r²SCAN predicts that substitutional Na on the W site in amorphous W36Si14N50 (unweighted average over sites) (remark: not checked against measurements; a learned potential made the glass; only 1 site gave a value; sites were chosen for an easy hop of the host's atom) has an impurity–vacancy binding energy with a neighboring V_W (positive values mean attraction) of 0.52 eV and a ΔE_a vs W self-diffusion, vacancy hop (barrier difference − binding) of -0.90 eV.